Calculated properties

Formula	Method	log10 of the forward rate coefficient in s⁻¹ at 200 °C	log10 of the forward rate coefficient in s⁻¹ at 300 °C	log10 of the forward rate coefficient in s⁻¹ at 400 °C	log10(k_rev/s⁻¹) at 300 °C, per site at unit coverages
TiSi(210) surface reaction CH₃CH₂CH₂C* → CH₃CH₂CHC* + H* (Si-terminated slab, cell edges b < c < a)	harmonic transition-state theory on RPBE//rev-vdW-DF2	7.3	8.4	9.1	11.1